Computed values

crystal; space group; theory; remark; energy of mixing from InGa2N2As and InGa2N2Sb in the Imm2 structure [meV/atom]
In2Ga4N4SbAs; C2; DFT (PBEsol); doubtful: the cell and its end members may not have kept one structure; 11.97